Calculated properties

At the LDA level, boron replacing beryllium in BeGeP2 in #122 (on 1 of 8 sublattice sites) (remark: doubtful) shows a net spin magnetization integrated over the cell of 0.109 μ_B and a largest atomic spin magnetic moment of 0.011 μ_B.

At the PBEsol level, a neutral Zn-on-Ge antisite in LiNbO3-type ZnGeO3 in R3c (40-atom cell) (remark: doubtful: the moment doesn't fit the electron count, so bands are partly filled on this k-mesh) shows a net spin magnetization integrated over the cell of 1.89 μ_B and a largest atomic spin magnetic moment of 0.125 μ_B.

At the rev-vdW-DF2 level, a neutral aluminum-on-phosphorus antisite in wurtzite AlP (36 atoms/cell) (remark: doubtful) shows a net spin magnetization integrated over the cell of 0.471 μ_B and a largest atomic spin magnetic moment of 0.043 μ_B.

At the PBE+D3(BJ) level, antimony replacing sulfur (site 5 of 6) in WMoS3Se in #8 (dopant: Sb, 16.7%) (remark: doubtful) shows a net spin magnetization integrated over the cell of 0.147 μ_B and a largest atomic spin magnetic moment of 0.050 μ_B.